Simulation summary

[DFT (r2SCAN)] amorphous-phase Ga₂O₃, O atom (bonded to 3 Ga; 3.45 Å from the defect) at an O vacancy (charge 0; the missing O was bonded to 3 Ga; nearest metals Ga at 1.7 Å, Ga at 1.7 Å, Ga at 2.1 Å, Ga at 3.1 Å and Ga at 3.2 Å) (remark: such values missed their lab check; a learned potential made the glass): ¹⁷O quadrupolar coupling constant C_Q = 5.57 MHz, quadrupolar asymmetry parameter ηQ = 0.21